Within r2SCAN+rVV10, triclinic C8H9BrOS (P-1) is found to have a 3p-projected electron count per S site in the occupied bands of 4.0, a sulfur 3p band centre (filled states only, valence band top at zero) of -2.38 eV, a 4p-projected electron count per Br site in the occupied bands of 5.1 and a bromine 4p band centre (filled states only, valence band top at zero) of -2.60 eV.
Within DFT (r2SCAN), hexagonal LaTaSi3 (P63/mmc) is found to have a 5d-projected electron count per La site in the occupied bands of 2.2, an EF-referenced center of mass of the occupied La 5d partial DOS of -3.46 eV, a 4f-projected electron count per La site in the occupied bands of 0.2, an EF-referenced center of mass of the occupied La 4f partial DOS of -1.62 eV, a 5d-projected electron count per Ta site in the occupied bands of 4.2 and an EF-referenced center of mass of the occupied Ta 5d partial DOS of -2.55 eV.
monoclinic Y3Ir2Sn4 (C2/m) was studied in DFT (r2SCAN), where its 5p-projected electron count per Sn site in the occupied bands equals 2.8 and its EF-referenced center of mass of the occupied Sn 5p partial DOS equals -3.04 eV.
Within DFT (r2SCAN), triclinic Au5In2Sb2 (P-1) is found to have a 5s-projected electron count per Sb site in the occupied bands of 1.8, an EF-referenced center of mass of the occupied Sb 5s partial DOS of -9.30 eV, a 5p-projected electron count per Sb site in the occupied bands of 3.3 and an EF-referenced center of mass of the occupied Sb 5p partial DOS of -3.49 eV.
Na6Au2O (Fm-3m) was studied in DFT (r2SCAN), where its 5d-projected electron count per Au site in the occupied bands equals 9.9, its EF-referenced center of mass of the occupied Au 5d partial DOS equals -4.06 eV, its 2p-projected electron count per O site in the occupied bands equals 5.4 and its EF-referenced center of mass of the occupied O 2p partial DOS equals -2.42 eV.
Within DFT (r2SCAN), tetragonal SrVRuAs2 (I-4m2) is found to have a 4p-projected electron count per As site in the occupied bands of 4.0 and an EF-referenced center of mass of the occupied As 4p partial DOS of -3.77 eV.
Within r2SCAN+rVV10, Ba8IrAu2 (C2/m) is found to have a 5p-projected electron count per Ba site in the occupied bands of 6.0, an EF-referenced center of mass of the occupied Ba 5p partial DOS of -14.38 eV, a 5d-projected electron count per Ir site in the occupied bands of 8.8, an EF-referenced center of mass of the occupied Ir 5d partial DOS of -1.99 eV, a 5d-projected electron count per Au site in the occupied bands of 9.8 and an EF-referenced center of mass of the occupied Au 5d partial DOS of -4.85 eV.
Within r2SCAN+U+rVV10, VSbF2 (C2/m) is found to have a 2p-projected electron count per F site in the occupied bands of 5.6 and an EF-referenced center of mass of the occupied F 2p partial DOS of -7.31 eV.
Within r2SCAN+U, NiIrAsO6 (P-31c) is found to have a 3d-projected electron count per Ni site in the occupied bands of 8.2, an EF-referenced center of mass of the occupied Ni 3d partial DOS of -3.76 eV, a 5d-projected electron count per Ir site in the occupied bands of 6.4, an EF-referenced center of mass of the occupied Ir 5d partial DOS of -4.30 eV, a 4s-projected electron count per As site in the occupied bands of 0.7 and an EF-referenced center of mass of the occupied As 4s partial DOS of -10.30 eV.
tetragonal YZrAs (P4/nmm) was studied in DFT (r2SCAN), where its 4d-projected electron count per Y site in the occupied bands equals 2.1, its EF-referenced center of mass of the occupied Y 4d partial DOS equals -2.23 eV, its 4d-projected electron count per Zr site in the occupied bands equals 3.2, its EF-referenced center of mass of the occupied Zr 4d partial DOS equals -1.75 eV, its 4s-projected electron count per As site in the occupied bands equals 1.5 and its EF-referenced center of mass of the occupied As 4s partial DOS equals -11.59 eV.
high-temperature barium germanate was studied in DFT (r2SCAN), where its 2p-projected electron count per O site in the occupied bands equals 5.1 and its oxygen 2p band centre (filled states only, valence band top at zero) equals -1.54 eV.
trigonal manganese(II) fluorosulfate (P-3) was studied in r2SCAN+U+rVV10, where its 3d-projected electron count per Mn site in the occupied bands equals 5.1, its manganese 3d band centre (filled states only, valence band top at zero) equals -1.68 eV, its 3p-projected electron count per S site in the occupied bands equals 1.3, its sulfur 3p band centre (filled states only, valence band top at zero) equals -7.34 eV, its 2p-projected electron count per O site in the occupied bands equals 4.9 and its oxygen 2p band centre (filled states only, valence band top at zero) equals -4.03 eV.
Within DFT (r2SCAN), WNiPd4 (C2/c) is found to have a 5d-projected electron count per W site in the occupied bands of 4.8, an EF-referenced center of mass of the occupied W 5d partial DOS of -3.16 eV, a 3d-projected electron count per Ni site in the occupied bands of 8.8, an EF-referenced center of mass of the occupied Ni 3d partial DOS of -1.57 eV, a 4d-projected electron count per Pd site in the occupied bands of 9.2 and an EF-referenced center of mass of the occupied Pd 4d partial DOS of -3.46 eV.
cubic Fr2RbAsF6 (Fm-3m) was studied in DFT (r2SCAN), where its 4p-projected electron count per Rb site in the occupied bands equals 6.0, its rubidium 4p band centre (filled states only, valence band top at zero) equals -9.37 eV, its 4s-projected electron count per As site in the occupied bands equals 1.8, its arsenic 4s band centre (filled states only, valence band top at zero) equals -7.24 eV, its 4p-projected electron count per As site in the occupied bands equals 1.2 and its arsenic 4p band centre (filled states only, valence band top at zero) equals -5.34 eV.
La2NiAg2 (C2/m) was studied in DFT (r2SCAN), where its 4d-projected electron count per Ag site in the occupied bands equals 9.7 and its EF-referenced center of mass of the occupied Ag 4d partial DOS equals -5.21 eV.
Sc3Cu2In4 (C2/m) was studied in DFT (r2SCAN), where its 5p-projected electron count per In site in the occupied bands equals 2.5 and its EF-referenced center of mass of the occupied In 5p partial DOS equals -2.81 eV.
tetragonal Pt9CuGa2 (P4/mmm) was studied in DFT (r2SCAN), where its 4p-projected electron count per Ga site in the occupied bands equals 2.1 and its EF-referenced center of mass of the occupied Ga 4p partial DOS equals -5.03 eV.
Within DFT (r2SCAN), tetragonal YScAs (I4/mmm) is found to have a 4p-projected electron count per As site in the occupied bands of 4.0 and an EF-referenced center of mass of the occupied As 4p partial DOS of -3.60 eV.
Within r2SCAN+U, trigonal KTlWF6 (P-31c) is found to have a 3p-projected electron count per K site in the occupied bands of 6.0, a potassium 3p band centre (filled states only, valence band top at zero) of -12.91 eV, a 6s-projected electron count per Tl site in the occupied bands of 1.9, a thallium 6s band centre (filled states only, valence band top at zero) of -3.71 eV, a 6p-projected electron count per Tl site in the occupied bands of 0.3 and a thallium 6p band centre (filled states only, valence band top at zero) of -5.37 eV.
orthorhombic Sc2ZnP (Amm2) was studied in DFT (r2SCAN), where its 3d-projected electron count per Sc site in the occupied bands equals 2.0, its EF-referenced center of mass of the occupied Sc 3d partial DOS equals -1.78 eV, its 3d-projected electron count per Zn site in the occupied bands equals 9.9, its EF-referenced center of mass of the occupied Zn 3d partial DOS equals -7.64 eV, its 3p-projected electron count per P site in the occupied bands equals 4.2 and its EF-referenced center of mass of the occupied P 3p partial DOS equals -3.78 eV.
Within DFT (r2SCAN), tetragonal La2Zn3InGa4 (P-4m2) is found to have a 5s-projected electron count per In site in the occupied bands of 1.0, an EF-referenced center of mass of the occupied In 5s partial DOS of -6.61 eV, a 5p-projected electron count per In site in the occupied bands of 2.2, an EF-referenced center of mass of the occupied In 5p partial DOS of -3.80 eV, a 4s-projected electron count per Ga site in the occupied bands of 1.2 and an EF-referenced center of mass of the occupied Ga 4s partial DOS of -6.55 eV.
tetragonal Na4Ag (I41/a) was studied in DFT (r2SCAN), where its 4d-projected electron count per Ag site in the occupied bands equals 10 and its EF-referenced center of mass of the occupied Ag 4d partial DOS equals -4.74 eV.
RbCr4TiSe8 (C2/m) was studied in DFT (r2SCAN), where its 4p-projected electron count per Se site in the occupied bands equals 4.7 and its EF-referenced center of mass of the occupied Se 4p partial DOS equals -3.58 eV.
La2CoCu (Amm2) was studied in DFT (r2SCAN), where its 3d-projected electron count per Cu site in the occupied bands equals 9.7 and its EF-referenced center of mass of the occupied Cu 3d partial DOS equals -3.30 eV.